When the (100) surface of ordered In0.5Ga0.25Al0.25Te [I-42m] (4.1-Å-thick slab) is calculated with DFT-PBEsol, the ionization potential is 5.07 eV. We ran vdW-DF2 on Na_{Ca} in Ba2CaBiO6 [R-3] (sublattice concentration 1/4) and found that its D(E) averaged from about 0.4 eV below to about 0.4 eV above EF is 0.961 states/eV per atom. We ran DFT-HSE06 on neutral v_{Bi} in YIrBi [P31m] (27-atom simulation cell) and found that its D(E) averaged from about 0.4 eV below to about 0.4 eV above EF is 0.351 states/eV per atom. When a neutral La vacancy (next to 2 Ge and 1 In) in La4InGe [P21/m] (24-atom cell) is calculated with DFT-r2SCAN, the D(E) averaged from about 0.4 eV below to about 0.4 eV above EF is 0.998 states/eV per atom.